First-principles data

Ag4TiS4 (I-42m, tetragonal) was studied in r²SCAN (remark: doubtful: it includes the strain energy of another functional's geometry), where its formation energy equals -0.57 eV per atom.

Within PBE, Pd4BiAs2PBr4 (P1, triclinic) (2 + 2 superlattice) is found to have a volume of 24.4 Å³ per atom.

Within r²SCAN, bismuth scandium oxide (BiScO3) (R3c, rhombohedral) (remark: doubtful: it includes the strain energy of another functional's geometry) is found to have a formation energy of -2.58 eV per atom.

Within PBE, ordered CdTe0.5Se0.5 (C2/m, monoclinic) is found to have a density of 6.782 g/cm³, a mean distance to the nearest neighbour of 2.815 Å, a lattice constant a of 13.96 Å, a lattice constant b of 4.162 Å, a lattice constant c of 7.395 Å and a β of the conventional cell of 100.6 °.

Within PBEsol, TaNbPb2S4 (P-3m1, trigonal) (2 + 2 superlattice) is found to have a density of states within about 0.4 eV of the Fermi level of 0.330 states/eV per atom.

Within PBEsol+D3(BJ)+SOC, a 2D slab of SnSSe is found to have a calculated smallest direct gap of 1.330 eV.

A 2D slab of HfSTe (two layers, parallel, S over Te) was studied in r²SCAN, where its calculated smallest direct gap equals 0.806 eV.

In2AlGaSb2As2 (Pm) (1 + 1 superlattice) was studied in PBEsol, where its mean distance from Ga to its 4 nearest neighbours equals 2.600 Å and its mean distance from Al to its 4 nearest neighbours equals 2.609 Å.

LiBiTi2O6 (R3) was studied in MACE-MPA-0 (machine-learned potential), where its volume equals 11.8 Å³ per atom.

Within PBE, Zr2TaNbC2N2 (Pm) (1 + 1 superlattice) is found to have a calculated band gap of 0.00 eV.

Within PBEsol, FeCo2Mn (P4/mmm) (remark: doubtful) is found to have a net magnetic moment of 0.19 μB per atom.

Within PBEsol, ordered Ga0.5Al0.5N (Pmc21, orthorhombic) is found to have a hole mass (harmonic mean over directions) of 0.605 m_e.

Within PBE, ordered Mg0.5Zn0.5O (P3m1, trigonal) (1 + 1 superlattice) is found to have a mean electron effective mass of 0.25 electron masses.

A 2D slab of InGaSSe was studied in RPBE+D3, where its calculated smallest direct gap equals 2.011 eV.

A 2D slab of stannic selenide (SnSe2) (two layers, parallel, Se over a deeper Se) was studied in r²SCAN+D3(BJ), where its binding energy of the two layers equals 0.282 J/m².

A 2D slab of TiSeTe (two layers, parallel, Se over Ti) was studied in LDA, where its density of states within about 0.2 eV of the Fermi level equals 0.444 states/eV per atom and its binding energy of the two layers equals 0.209 J/m².